Simulation summary

Compound & Space group & System & Functional & Remark & Result & experimental value \\
\hline
antifluorite dipotassium oxide & - & - & PBE0-1/3 & - & calculated E$_{gap}$ 4.55 eV & - \\
trigonal MgCd$_{5}$Se$_{4}$Te$_{2}$ & P31m & - & PET-OMat-S+D3(BJ) (machine-learned potential) & - & formation energy -0.58 eV/atom & - \\
BaCaZnTe3 & Cmcm & +4.5% shear strain between [001] and [100] & DFT-PBEsol & without LO-TO splitting & maximum zone-center phonon frequency (no LO-TO splitting) 207 cm^-1 & - \\
cubic MgScAgNi & F$\bar{4}$3m & - & DFT-r2SCAN & - & mass density 5.826 g/cm3; mean nearest-neighbour distance 2.795 Å; a-axis length 6.454 Å; mean bond length between the Ag site and its 8 nearest neighbours 2.795 Å & - \\
trigonal In$_{7}$Zn$_{2}$ & P$\bar{3}$1m & - & DFT-PBEsol & - & formation energy 0.07 eV/atom & - \\
rhombohedral Ga$_{3}$BP$_{4}$ & R3m & uniaxial [0001] strain of -1% & DFT-PBEsol & - & strain-induced change in total energy 1.134 meV/atom; uniaxial stress (tension positive) -2.027 GPa & - \\
antipolar orthorhombic hafnia & - & - & DFT-HSE06 & doubtful: it includes the strain energy of another functional's geometry & formation energy -3.62 eV/atom & HfO2 (phase not stated): formation enthalpy -273.6 kcal/mol (298.15 K, combustion calorimetry) \\
rhombohedral Hf$_{2}$AuC & R3m & - & optPBE-vdW & - & formation energy -0.75 eV/atom & - \\
monoclinic Ag$_{2}$HgSnSTe$_{3}$ & Cm & at 4 GPa & CAM-B3LYP+SOC & - & calculated minimum vertical band gap 2.709 eV & - \\
hexagonal W$_{3}$Se$_{2}$Te$_{4}$ & P$\bar{6}$m2 & uniaxial [0001] strain of -2.4%, laterally clamped & HISS & - & calculated E$_{gap}$ 0.57 eV & - \\
BeZnS2 & I-42d & - & GLLB-SC & - & m$_{e}$* 0.42 m₀ & - \\
orthorhombic manganese orthostannate (Mn$_{2}$SnO$_{4}$) & Cmmm & - & DFT-r2SCAN & - & formation energy -1.80 eV/atom & - \\